Computed values

Task: estimate the PBEsol result for In3Mn2 (P4/m, No. 83) (constrained to the Ti2In3 lattice).
Answer: magnetic moment 1.34 μB per atom

Q: What does HSE06 give for β-FeBiO3 (Pnma, No. 62) (at 6 gigapascals) (remark: not the ground state)?
A: The magnetic moment is 1.00 μB per atom.
Measurements on FeBiO3 (perovskite) find a saturation moment per atom of 0.01 μB (in a saturating field, 5 K, weak ferromagnetism of canted antiferromagnet, epitaxial film, SQUID magnetometry).

Q: What does LDA+U give for RbFeO6I (P312) (at 5 GPa) (remark: doubtful: it relaxed to a cell whose proportions differ from the given one's by over 8%)?
A: The magnetic moment is 0.44 μB per atom.

Q: What does LDA+U give for MnC2N2S2 (C2/m) (spins parallel)?
A: The magnetic moment is 0.71 μB per atom.

Task: estimate the r2SCAN result for Ni5O8 (F-43m, No. 216) (remark: doubtful).
Answer: magnetic moment 0.00 μB per atom

Task: estimate the LDA result for BaMoSe3 (P63/mmc).
Answer: magnetic moment 0.26 μB per atom

Task: estimate the PBEsol+SOC result for NiBe2BaB2O6F2 (P-3, No. 147).
Answer: magnetic moment 0.14 μB per atom

Q: What does PBEsol give for Pd15CoMn4 (P4/mmm, No. 123) (constrained to the Mn4CoNi15 lattice)?
A: The magnetic moment is 0.89 μB per atom.

Task: estimate the r2SCAN+rVV10 result for a 2D sheet of ReOsO6 (+3.2% in-plane biaxial strain).
Answer: magnetic moment 0.15 μB per atom

Task: estimate the PBEsol result for Ni2PtCo3 (I4_1/amd, No. 141).
Answer: magnetic moment 1.13 μB per atom

Task: estimate the PBEsol result for Ag2Cr (I4/mmm, No. 139).
Answer: magnetic moment 0.00 μB per atom

Q: What does PBE+U give for MnPbO2 (R-3m, No. 166)?
A: The magnetic moment is 0.00 μB per atom.

Task: estimate the r2SCAN result for ZrGdSb (I4/mmm, No. 139).
Answer: magnetic moment 2.60 μB per atom

Task: estimate the PBEsol result for CrAl (I41/amd).
Answer: magnetic moment 0.53 μB per atom

Task: estimate the PBEsol result for Ba2FeO5 (I4mm) (spins up-up-down).
Answer: magnetic moment 0.08 μB per atom

Q: What does r2SCAN give for WMoBaO6 (P312, No. 149)?
A: The magnetic moment is 0.22 μB per atom.